First-principles data

Formula; Space group; Case; Functional; Remark; Result
Be2Si2As3P; C2; O on As's site, site 2a at 0 0.24 0, in the growth that favours it most; r2SCAN with HSE06 band edges; -; defect formation energy at mid-gap 3.29 eV
Ba(OH)Br; Pnma; (100) surface, ending in H over Ba; r2SCAN meta-GGA; -; surface energy 0.3 J m-2
Hf1 Mo2(100) slab; Fd-3m; outermost layer Hf, subsurface 2 Mo; r2SCAN meta-GGA; -; electron work function 3.6 eV
ZnPdGaO4; C2/m; (110) surface, ending in half a plane of Pd over Zn; r2SCAN meta-GGA; -; mean in-plane tensile surface stress 0.4 N/m
In1 S6 Tb3(010) slab; Pnnm; outermost layer Tb, subsurface S and S, from the bulk band edges; r2SCAN meta-GGA; 4f levels left out; conduction band minimum below the vacuum level 3.8 eV
C16H14FeN6S4(011) slab; P-1; outermost layer S, subsurface C, H, HS, H, N, C, C2H, H, N and C4H; r2SCAN+rVV10; -; computed Eg(surface) 0.19 eV
Fe1 P1 Se1(001) slab; P2_1/c; outermost layer P, subsurface Se; r2SCAN meta-GGA; -; mean in-plane tensile surface stress -1.0 N/m
CaFe4Al8; I4/mmm; (110) surface, ending in CaFe2 over 2 Al and, on the other side, ending in 2 Al over 2 Al and 2 Fe; r2SCAN meta-GGA; -; "mean specific surface energy 1.74 J m-2; azimuthally averaged mean surface stress (tensile > 0) 0.7 N/m"
Be1 Cd3 Se4; P-43m; F-on-Se substitution (F_Se); r2SCAN+rVV10 with HSE06 band edges; -; "(-1/+1) charge transition level above the VBM 1.24 eV; (-1/+1) charge transition level below the CBM 0.88 eV"
Mg1 Sb2 Sr2; Cmc2_1; Sb vacancy defect (Vac_Sb), site 4a at 0 0.44 0.79, in the growth that favours it most; r2SCAN+rVV10 with HSE06 band edges; -; "formation energy at the VBM for charge state +3 0.30 eV; formation energy at the VBM for charge state +2 0.13 eV; formation energy at the VBM for charge state +1 0.59 eV; formation energy at the VBM for charge state 0 1.86 eV; formation energy at the VBM for charge state -1 3.54 eV"
Ba3 Na1 O6 Ta1; R-3c; F-on-O substitution (F_O), in the growth that favours it most; r2SCAN with HSE06 band edges; further charges may be stable; defect formation energy at mid-gap -0.77 eV
SrGaAlS4; P4/nbm; N on S's site; r2SCAN with HSE06 band edges; further charges may be stable; "E_ZPL (electron capture, initial charge 0) 2.32 eV; E_rel (e⁻ capture at q = 0) 1.04 eV; avg. phonon energy (e⁻ capture at q = 0) 33 meV; Huang–Rhys factor S (lower bound, electron capture, q = 0) 31.7; classical barrier for nonradiative electron capture in the 0 charge state 0.40 eV; emission peak energy for radiative electron capture in charge state 0 1.28 eV"
Al1 Ga1 S1 Se1; P3m1; -; r2SCAN+rVV10; -; "energy of exfoliation 14.9 meV/Å^2; energy of exfoliation 44 meV/atom; exfoliation energy from a more stable stacking 15.8 meV/Å^2; vacuum level difference between the two sides of the monolayer 0.64 eV"
CuAu-I ordered InGaAs2; P-4m2; Sn–vacancy defect pair (Sn_In–Vac_In), an ordered alloy; r2SCAN meta-GGA; Sn_In–v_In can rearrange into a lower defect; "energy of the lowest-lying structure found with net charge -2 and pair distance 5.87 Å, referenced to the closest pair 0.21 eV; energy of the lowest-lying structure found with net charge -2 and pair distance 5.92 Å, referenced to the closest pair 0.20 eV"
Bi1 Cu2 O4(110) slab; I4_1/a; outermost layer O, subsurface 2 Cu, from the bulk band edges; r2SCAN meta-GGA; -; ionization potential (IP) 5.8 eV
In1 Li2(001) slab; Cmcm; outermost layer In1 Li2, subsurface In1 Li2; r2SCAN meta-GGA; -; surface energy 0.8 J m-2